First-principles data

According to PBEsol, L12 NdPt3(1 1 1) (4.7 Å film) has an avg. NN distance r_NN of 2.774 Å, a geometric slab thickness excluding atomic radii of 3.074 Å and a shortest interatomic distance d_min of 2.716 Å.

At the r2SCAN level, B2 RuTi(1 1 0) in Pm-3m (17.2 Å film) shows an avg. NN distance r_NN of 2.615 Å, a geometric slab thickness excluding atomic radii of 15.25 Å and a shortest interatomic distance d_min of 2.513 Å.

At the PBE level, the (001) surface of YNbO4 in P2/c (8.0 Å film) shows an avg. NN distance r_NN of 1.938 Å, a geometric slab thickness excluding atomic radii of 7.295 Å and a shortest interatomic distance d_min of 1.827 Å.

According to PBE, tetragonal O4TiZr(1 0 0) in I-4m2 (7.8 Å film) has an avg. NN distance r_NN of 1.918 Å, a geometric slab thickness excluding atomic radii of 6.645 Å and a shortest interatomic distance d_min of 1.776 Å.

According to PBEsol, a (10-10) film of PdTe2 (about 10 Å thick, with S for the outermost Te) has an avg. NN distance r_NN of 2.549 Å, a z_max − z_min of the atomic positions of 8.154 Å and a d_NN between a substituted site and the rest of the film of 2.451 Å.

At the PBEsol level, clinopyroxene GeMgO3(0 0 1) in C2/c (10.2 Å film) shows an avg. NN distance r_NN of 1.793 Å, a geometric slab thickness excluding atomic radii of 9.031 Å and a shortest interatomic distance d_min of 1.698 Å.

At the PBE+D3(BJ) level, a two-dimensional crystal of rhombohedral GePTe2Ti in R3m (1 layer) shows an avg. NN distance r_NN of 2.653 Å, a z_max − z_min of the atomic positions of 6.855 Å and a length of lattice vector a of 3.588 Å.

At the PBE level, orthorhombic GaSbSrZr(0 1 0) in Amm2 (8.4 Å film) shows an avg. NN distance r_NN of 2.883 Å, a geometric slab thickness excluding atomic radii of 7.475 Å and a shortest interatomic distance d_min of 2.651 Å.

According to LDA, orthorhombic FeTe2(0 1 0) (9.1 Å film) (remark: doubtful) has an avg. NN distance r_NN of 2.448 Å, a geometric slab thickness excluding atomic radii of 8.021 Å and a shortest interatomic distance d_min of 2.381 Å.

At the PBE level, the (11-20) surface of AgZn3 in P-6m2 (5.7 Å film) shows an avg. NN distance r_NN of 2.535 Å, a geometric slab thickness excluding atomic radii of 4.423 Å and a shortest interatomic distance d_min of 2.480 Å.

According to PBE, tetragonal O4SiZr(1 0 0) in I-4m2 (3.8 Å film) has an avg. NN distance r_NN of 1.775 Å, a geometric slab thickness excluding atomic radii of 2.610 Å and a shortest interatomic distance d_min of 1.681 Å.

At the PBEsol level, a two-dimensional crystal of AlB3N4 shows an avg. NN distance r_NN of 1.497 Å, a z_max − z_min of the atomic positions of 0.000 Å, a length of lattice vector a of 5.343 Å, an average distance between B and its 3 nearest neighbours of 1.491 Å and an average distance between Al and its 3 nearest neighbours of 1.706 Å.

According to PBEsol, vacancy-ordered double perovskite Cs2I6Te(1 1 1) (13.4 Å film) has an avg. NN distance r_NN of 3.165 Å, a geometric slab thickness excluding atomic radii of 10.07 Å and a shortest interatomic distance d_min of 2.924 Å.

At the PBE+D3(BJ) level, a sheet of Hf4ZrS10 in C2/m (1 layer) shows an avg. NN distance r_NN of 2.541 Å, a z_max − z_min of the atomic positions of 2.922 Å, a length of lattice vector a of 3.620 Å and a unit-cell edge length b of 31.31 Å.

At the PBEsol level, the (10-10) surface of 1T-NiTe2 in P-3m1 (6.7 Å film) shows an avg. NN distance r_NN of 2.491 Å, a geometric slab thickness excluding atomic radii of 5.201 Å and a shortest interatomic distance d_min of 2.486 Å.

According to PBE+D3(BJ), a two-dimensional crystal of 1T-Se2Ti in P-3m1 (2 layers) has an avg. NN distance r_NN of 2.543 Å, a z_max − z_min of the atomic positions of 9.065 Å and an average interlayer spacing of 5.933 Å.

At the PBE level, the (0 0 1) facet of brezinaite (Cr3S4) (16.2 Å film) shows an avg. NN distance r_NN of 2.319 Å, a geometric slab thickness excluding atomic radii of 15.19 Å and a shortest interatomic distance d_min of 2.170 Å.

According to PBEsol, orthorhombic SSe3TeZn5(0 1 0) in Imm2 (4.0 Å film) has an avg. NN distance r_NN of 2.354 Å, a geometric slab thickness excluding atomic radii of 3.420 Å and a shortest interatomic distance d_min of 2.229 Å.

At the r2SCAN+rVV10 level, a sheet of PbBr2 in P3m1 (2 layers) shows an avg. NN distance r_NN of 3.042 Å, a z_max − z_min of the atomic positions of 9.695 Å and an average interlayer spacing of 6.330 Å.

According to PBE, monoclinic Au3BiIn2(0 1 0) in C2/m (10.8 Å film) has an avg. NN distance r_NN of 2.895 Å, a geometric slab thickness excluding atomic radii of 8.607 Å and a shortest interatomic distance d_min of 2.854 Å.

At the PBEsol level, monoclinic GePd4Si(1 0 0) in C2/m (13.2 Å film) shows an avg. NN distance r_NN of 2.434 Å, a geometric slab thickness excluding atomic radii of 11.17 Å and a shortest interatomic distance d_min of 2.363 Å.

According to PBEsol, monoclinic Ge2STe(0 1 0) in Cm (6.0 Å film) has an avg. NN distance r_NN of 2.484 Å, a geometric slab thickness excluding atomic radii of 4.143 Å and a shortest interatomic distance d_min of 2.227 Å.

According to PBEsol, tetragonal CGe2Si3(1 0 0) in I-4m2 (3.6 Å film) has an avg. NN distance r_NN of 2.087 Å, a geometric slab thickness excluding atomic radii of 5.745 Å and a shortest interatomic distance d_min of 1.806 Å.

At the PBEsol level, tetragonal O4RuW(0 0 1) in P-421m (17.0 Å film) shows an avg. NN distance r_NN of 1.898 Å, a geometric slab thickness excluding atomic radii of 16.13 Å and a shortest interatomic distance d_min of 1.818 Å.